Compound	Symmetry	System	Functional	Remark	Largest spin moment on one atom [μB]
monoclinic ZnAg2SiO4	Pc	Rh incorporated on the Zn sublattice, 1 in every 4 substituted	HSE06	doubtful: two programs disagree under PBEsol	2.110